Simulation summary

When bcc Nb is calculated with PET-OMAD-S (machine-learned potential), the B_0 is 147 GPa. In the lab, Nb (Im-3m) shows a bulk modulus of 171 GPa (bcc).

When the (110) facet of Ba3MgAg2 (P4/mmm, no. 123) (8.6-Å-thick slab) is calculated with HSE06 (remark: doubtful: it includes the strain energy of another functional's geometry), the surface energy γ is 0.40 J/m2.

We ran PBEsol on Mg3ZnPt6Si2 (R3m, no. 160) (remark: doubtful) and found that its isotropic shear modulus μ (Hill approximation) is 42.68 GPa, its Young's modulus (Voigt–Reuss–Hill average) is 118.2 GPa and its Poisson's ratio ν_H in the Hill approximation is 0.384.

When Bi substituting for Te in chalcopyrite CuInTe2 (site fraction 1/16) is calculated with r2SCAN (remark: doubtful: the k-mesh, or the interpolation on it, may be too coarse), the lattice parameter a is 6.253 Å and the lattice parameter c is 12.47 Å.